First-principles data

Within PET-OMat-S (machine-learned potential), Al1 As1 Se1 Zn1 (#160) is found to have a shear modulus (Hill average) of 34.32 GPa, a Young's modulus (Hill average) of 86.48 GPa, an elastic constant C11 of 111.2 GPa, an elastic constant C12 of 37.11 GPa, an elastic constant C13 of 30.21 GPa and an elastic constant C33 of 122.9 GPa.

Within r²SCAN, Sc2InGaN4 (C2/m) is found to have a formation energy of -1.07 eV/atom.

Mo1 W3 (#223) was studied in MS2 (remark: doubtful), where its density of states within about 0.2 eV of the Fermi level equals 0.409 states/eV per atom.

CaPbHf2O6 (Imm2) (+2% biaxial strain in the (100) plane) was studied in HSE06, where its calculated smallest direct gap equals 4.539 eV.

Within WC, SrMgZnGa2 (I-4m2) (at 1 GPa) is found to have a density of states within about 0.2 eV of the Fermi level of 0.423 states/eV per atom.

Within PBEsol, Cl1 La3 O4 (#123) is found to have a formation energy of -3.32 eV/atom.

Within HSE06, CaZnAsF (P4/nmm) is found to have a calculated smallest direct gap of 1.955 eV.

half-Heusler LuPtBi was studied in r²SCAN, where its density of states within about 0.2 eV of the Fermi level equals 0.048 states/eV per atom, its shear modulus (Hill average) equals 45.39 GPa, its Young's modulus (Hill average) equals 118.8 GPa, its elastic constant C11 equals 161.2 GPa, its elastic constant C12 equals 75.04 GPa and its elastic constant C44 equals 47.00 GPa.

Ag1 K1 O2 (#15) ((001) plane strained biaxially by +1%) was studied in r²SCAN, where its longest distance from K to its first shell of neighbours equals 2.965 Å and its strain normal to the (001) plane equals -0.309 %.

Within HSE06, Al1 Ga1 N4 Sc2 (#123) (under 1.5 GPa) is found to have a calculated band gap of 1.58 eV.

Within r2SCAN+SOC, F5 K1 Zr1 (#71) is found to have a formation energy of -3.76 eV/atom.

Within PBEsol, Mo1 N6 Nb2 Zr3 (#156) is found to have a bulk modulus of 299 GPa.

Al1 B2 In1 P2 Sb2 (#25) was studied in GAM, where its volume equals 20.3 Å³/atom.

Ba2 N1 Ru1 Zn1 (#123) was studied in PBEsol, where its elastic constant C33 equals 286.9 GPa, its elastic constant C44 equals 21.03 GPa, its Poisson's ratio (Hill average) equals 0.296, its longitudinal speed of sound in a polycrystal equals 4.041 km/s, its transverse speed of sound in a polycrystal equals 2.176 km/s and its elastic Debye temperature equals 250.2 K.

Co1 Hf3 (#123) was studied in SevenNet-0 (machine-learned potential) (remark: doubtful: it relaxed to a cell whose proportions differ from the given one's by over 8%), where its lowest optical phonon at the zone centre (negative if imaginary) equals 55.99 cm⁻¹.

Within MVS, K1 O1 Rb1 (#216) is found to have an onset of strong absorption (10 per μm) of 3.419 eV, a reflectance at 589 nm of 9.067 %, a refractive index at 589 nm of 1.862, an extinction coefficient at 589 nm of 0.000, a refractive index at 193 nm of 1.995 and an extinction coefficient at 193 nm of 0.619.

Within TASK, Al2 Ga1 N4 Sc1 (#65) (under 8 GPa) is found to have a calculated band gap of 3.08 eV.

Au3In (Pmmn) (-3% uniaxial strain along [001], other dimensions held) was studied in PBEsol, where its lowest optical phonon at the zone centre (negative if imaginary) equals 55.52 cm⁻¹.

In2 Pd1 Pt1 (#225) was studied in HSE06, where its calculated band gap equals 0.00 eV.

cubic double perovskite Ba<sub>2</sub>LuBiO<sub>6</sub> was studied in r²SCAN, where its volume equals 15.5 Å³/atom.

Si1 Ta1 Ti1 (#139) was studied in PBEsol, where its elastic constant C33 equals 364.4 GPa, its elastic constant C44 equals 100.9 GPa, its Drude plasma energy (mean over directions) equals 4.231 eV, its Drude plasma energy (in the basal plane) equals 4.649 eV, its Drude plasma energy (along c) equals 3.234 eV and its resistivity times mean free path, ρλ (mean over directions) equals 12.46 10⁻¹⁶ Ω m².

Within r²SCAN, Au6 Cu1 Pd1 Sc4 (#107) (remark: without LO-TO splitting) is found to have a highest zone-center phonon of 248 cm-1.

Al2 As3 In4 Sb3 (#156) was studied in HISS, where its calculated smallest direct gap equals 0.494 eV and its hole mass (harmonic mean over directions) equals 0.165 m_e.

Ba4 Pb1 Se4 Te1 (#87) was studied in PET-OMAD-S (machine-learned potential), where its lowest optical phonon at the zone centre (negative if imaginary) equals 30.95 cm⁻¹.